Calculated properties

r²SCAN+rVV10 predicts that tris(acetylacetonato)ruthenium adsorbed on a full inhibitor layer of (dimethylamino)trimethylsilane (bound by SiMe3(NMe2) + H* → SiC3H9* + C2H7N; 2.8 per nm²), less one molecule per cell, on amorphous SiO2 surface bearing 4.1 OH groups per nm² (1.45 nm² supercell) (remark: crowded by its periodic images; one patch of a glass that a learned potential made; the slab has a lower form) has a shortest distance from the molecule's O to an inhibitor's H of 2.39 Å, a z(Ru, precursor) − z(top heavy atom, undisturbed layer) of 2.7 Å and a total Bader charge of the adsorbed molecule of 0.00 e.
HSE06 on r²SCAN geometries predicts that an O atom (bonded to 2 In and 1 Ga at 1.81 to 2.15 Å) (the lower in coupling of 2 such) in a-In–Ga–Zn–O with cation ratio In:Ga:Zn = 3:2:1 (defect-free, melt-quenched sample 1) (remark: such values missed their lab check; a learned potential made the glass) has a ¹⁷O QCC (C_Q) of 4.31 MHz.
r²SCAN+rVV10 gives polar orthorhombic (Pca21) HfO2 with La on 6.25% of the cation sites and compensating vacancies on 1.56% of the O sites ((111) film at -2% biaxial strain, one quasi-random Hf30La2O63 cell) a volume per cation of 33.07 Å^3, a d_polar, anion average, referenced to fluorite sites of 0.285 Å and an average in-plane normal stress, (σ1 + σ2)/2, tension positive of -7.9 GPa.
transition-state theory on r²SCAN+rVV10 gives the reaction Mo(C6H6)2 → C12H11Mo* + H* (by C-H scission) on W (110), bare (surface cell area 1.13 nm², p = 10 Pa) (remark: this method missed its lab check on sticking probabilities; a structure isn't fully relaxed; crowded by its periodic images) a log10 of the reactive sticking coefficient at 250 °C of 0.0.
HSE06 hybrid DFT gives a vacant Si site neighboring interstitial O in 4H-silicon carbide (#186) (4H polytype, charge -1, spin 1/2, on the hexagonal site of Si, about Cs symmetry, nucleus: Si with 4 C at 1.82 to 1.89 Å, 1.82 Å from the atom with the most spin, mean of 2 alike) (remark: the isotropic part lacks core polarization) an isotropic hyperfine interaction with the ²⁹Si nucleus of 32.2 MHz and a b(²⁹Si) (A∥ = a + 2b) of 0.77 MHz.
r²SCAN ΔSCF predicts that Y on Zr's site next to a vacancy of O in HfZrO4 (Pc) (polar orthorhombic phase, Hf and Zr in alternate (001) planes, charge +1, on the O site with 2 Zr at 2.04 to 2.16 Å and 1 Hf at 2.13 Å, atom: O with 2 Hf at 2.11 to 2.22 Å, 1 Zr at 2.19 Å and 1 Y at 2.27 Å, 2.3 Å from the defect) (remark: such values missed their lab check) has an O 1s core-level shift relative to the same site in the perfect crystal of -0.14 eV, an O 1s BE shift referenced to the mean over O sites in the pristine host of 0.08 eV, an initial-state O 1s binding-energy shift with respect to the corresponding site in the pristine crystal of -0.18 eV and a final-state relaxation contribution to the O 1s BE shift from the perfect-lattice value at the same site of 0.04 eV.
r2SCAN meta-GGA predicts that a Pt atom occupying a Si lattice site in tungsten disilicide (#139) has an Ω_rel (supercell size: 225 sites) of 6.7 Å^3, a distance from the point-defect atom to the closest silicon atom of 2.50 Å, a displacement of the Pt defect atom from its site center of 0.09 Å and a Bader charge of the Pt defect atom of -1.36 e.
HSE06 hybrid DFT predicts that a vacant N site in sinoite (disilicon dinitride oxide) (charge +2, spin 1/2, about C1 symmetry, nucleus: Si with 1 O at 1.62 Å and 3 N at 1.71 to 1.75 Å, 2.91 Å from the atom with the most spin) (remark: this charge is never the stable one; the isotropic part lacks core polarization) has a ²⁹Si principal hyperfine coupling constant (smallest in magnitude) of -11.5 MHz, a median-magnitude eigenvalue of A(²⁹Si) of -11.6 MHz and a largest-magnitude principal value of the ²⁹Si hyperfine tensor of -15.4 MHz.
optB88-vdW on rev-vdW-DF2 geometries predicts that an ordered monolayer of the alkene C14H12 (Si-H* + R-CH=CH2 → Si-CH2CH2R*, R = biphenyl-4-yl) on Si(111), with one H on each top Si atom (5.21 molecules per nm², 2 per cell) (remark: this kind of calculation missed its lab check; such changes were mostly too negative) has a surface-dipole contribution to the work function change on coating (vacuum-level step, no band bending) of -0.70 eV.
harmonic transition-state theory on RPBE//rev-vdW-DF2 predicts that the elementary reaction Rh(acac)3(ads) → Rh(acac)2(ads) + acac(ads) on the Rh(211) surface (acac: acetylacetonate) (remark: DFT didn't follow the whole path) has a log10(k1/s⁻¹), forward step, T = 200 °C of -8.5, a log10(k1/s⁻¹), forward step, T = 300 °C of -5.0, a log10(k1/s⁻¹), forward step, T = 400 °C of -2.4, a base-10 logarithm of the per-site reverse rate constant in s⁻¹ at 300 °C and unit coverages of -18.1 and a log10 γ at 300 °C, γ = reaction probability per gas-surface collision of -26.2.
HSE06 on r²SCAN+rVV10 geometries predicts that Ce-doped tetragonal HfO2 (P42/nmc) with 6.25% of the cation sites substituted (epitaxially strained to the (001) plane of the polar phase at -3% biaxial strain, in its own lowest-energy orientation, single Hf30Ce2O64 SQS) (remark: not checked against measurements) has a computed band gap Eg (counting any defect levels) of 4.28 eV.
r²SCAN+rVV10 gives the band of the bend of NH bonded to two Si (the highest in wavenumber of 4 such; one mode per cell) at the reacting site before the step N-HfCl3* + NH3 → N-HfCl2(NH2)* + HCl (earlier: HfCl4 binds at N-H and loses Cl as HCl) on β-Si3N4(0001) with 6.0 NH2 and 6.0 NH per nm² (1.5 nm² cell) (remark: such values missed their lab check in r2SCAN+rVV10) a vibrational frequency in the harmonic approximation of 1213 cm⁻¹ and a harmonic frequency with H replaced by D of 1003 cm⁻¹.